DFT results

crystal & symmetry & system & theory & result \\
\hline
MnFe$_2$PtPd$_8$ & Pmm2 & on the lattice of MnFe2PtNi8 & r²SCAN & density of states within about 0.4 eV of the Fermi level 0.558 states/eV per atom; spin polarisation near the Fermi level -25.96 %; largest spin moment on one atom 3.668 μB \\
ordered PdSi$_{0.25}$Ge$_{0.75}$ & R3 & - & PET-OMat-S (machine-learned potential) & volume 15.8 Å³/atom \\
NaLiSbNbS$_6$ & R3 & on the lattice of NaLiPNbS6 & GGA-PBE & mean distance to the nearest neighbour 2.474 Å; mean distance from the Sb site to its 3 nearest neighbours 2.467 Å \\
CuAlTi$_2$O$_6$ & R3 & -1.5% biaxial strain in the (0001) plane & r²SCAN & lowest optical phonon at the zone centre (negative if imaginary) 96.55 cm⁻¹ \\